Simulation summary

r²SCAN+rVV10 gives Pd2GeO6 [C2/m] a monolayer thickness excluding van der Waals radii of 1.99 Å, a monolayer strain on release from the crystal of -0.3 %, a stacking period per layer in the parent crystal of 4.35 Å and a shortest interlayer contact of 2.91 Å.

r²SCAN+U+rVV10 gives MnGeO2 [P21] a monolayer thickness excluding van der Waals radii of 5.61 Å, a stacking period per layer in the parent crystal of 7.42 Å and a shortest interlayer contact of 2.75 Å.

r²SCAN+rVV10 gives HfGeBr6 [C2/m] a monolayer thickness excluding van der Waals radii of 3.69 Å, a stacking period per layer in the parent crystal of 5.75 Å and a shortest interlayer contact of 3.87 Å.

r²SCAN+rVV10 predicts that Cr2Ta2O11 [R-3m] has a monolayer thickness excluding van der Waals radii of 8.77 Å, a monolayer strain on release from the crystal of 0.0 %, a stacking period per layer in the parent crystal of 7.93 Å and a shortest interlayer contact of 3.04 Å.

r²SCAN+rVV10 predicts that AmAt3 [R-3] has a monolayer thickness excluding van der Waals radii of 3.89 Å, a monolayer strain on release from the crystal of -0.2 %, a stacking period per layer in the parent crystal of 7.23 Å and a shortest interlayer contact of 4.25 Å.

r²SCAN+rVV10 gives EuBr2F [P63/mmc] a monolayer thickness excluding van der Waals radii of 3.98 Å, a stacking period per layer in the parent crystal of 6.89 Å and a shortest interlayer contact of 3.73 Å.

r²SCAN+rVV10 predicts that InGaGeF6 [P3m1] has a monolayer thickness excluding van der Waals radii of 3.70 Å, a monolayer strain on release from the crystal of -0.5 %, a stacking period per layer in the parent crystal of 5.48 Å and a shortest interlayer contact of 3.25 Å.

r²SCAN+rVV10 predicts that Ba2NiCu2 [R-3m] has a monolayer thickness excluding van der Waals radii of 5.10 Å, a monolayer strain on release from the crystal of 0.8 %, a stacking period per layer in the parent crystal of 9.13 Å and a shortest interlayer contact of 3.94 Å.

r²SCAN+rVV10 gives TlTcBr6 [C2/m] a monolayer thickness excluding van der Waals radii of 3.58 Å, a stacking period per layer in the parent crystal of 5.52 Å and a shortest interlayer contact of 3.75 Å.

r²SCAN+rVV10 predicts that C5H3CoN8NaO2 [C2/c] has a monolayer thickness excluding van der Waals radii of 13.84 Å, a stacking period per layer in the parent crystal of 14.41 Å and a shortest interlayer contact of 2.42 Å.

r²SCAN+rVV10 predicts that YCuMnTe3 [Cmcm] has a monolayer thickness excluding van der Waals radii of 4.31 Å, a monolayer strain on release from the crystal of 0.0 %, a stacking period per layer in the parent crystal of 7.25 Å and a shortest interlayer contact of 3.99 Å.

r²SCAN+rVV10 predicts that C8H8CdN4S2 [C2/c] has a monolayer thickness excluding van der Waals radii of 6.25 Å, a stacking period per layer in the parent crystal of 6.38 Å and a shortest interlayer contact of 2.55 Å.